Calculations on Nd2Ni7P4 [Pmn21] with GGA-PBEsol yield a phonon energy at 50% accumulation of the 77 K electrical resistivity of 16 meV. With r2SCAN + spin-orbit coupling, we obtain for negative charge carriers (e⁻) in orthorhombic MgMoO4 [Cmcm, no. 63] (remark: The electrons are so heavy that they may hop rather than move in bands, which the calculation assumes) a maximum PF/τ at 300 K of 24 ×10¹⁰ W/(m K² s), a maximum PF/τ at 600 K of 25 ×10¹⁰ W/(m K² s) and a maximum PF/τ at 900 K of 22 ×10¹⁰ W/(m K² s). Calculations on tetragonal Ta5As4 [I4/m, no. 87] with r²SCAN yield a DOS at E_F with SOC of 0.29 per eV per atom. With r²SCAN, we obtain for the Co(2p) photoemission peak of B2 ScCo (reference: CoTe2, in space group 164) a binding energy E_B (E_F = 0) of 778.09 eV, a ΔBE of 0.03 eV, an initial-state component of the XPS chemical shift of 0.09 eV and a core-level shift due to final-state effects of -0.06 eV.